DFT results

At the r2SCAN+rVV10 level, Hf3VP4 [P3m1] shows a density of states within about 0.2 eV of the Fermi level of 0.449 states/eV per atom, a spin polarisation near the Fermi level of 39.00 % and a largest spin moment on one atom of 1.687 μB.
According to PET-MAD-S 1.6 (machine-learned potential), Ca2CdZnSe2S2 [C2] has a shear modulus (Hill average) of 9.85 GPa, a Young's modulus (Hill average) of 27.61 GPa, a Poisson's ratio (Hill average) of 0.402, a longitudinal speed of sound in a polycrystal of 4.122 km/s, a transverse speed of sound in a polycrystal of 1.669 km/s and an elastic Debye temperature of 184.9 K.
At the SevenNet-0 (machine-learned potential) level, CsSrCO3F [P-6m2] (ε_biax = +1.5% in the (11-20) plane) shows a volume of 19 Å³/atom.
According to HSE12s, tetragonal SiS2 [I-42d] (+1.5% axial strain in the [110] direction) has a calculated smallest direct gap of 4.455 eV.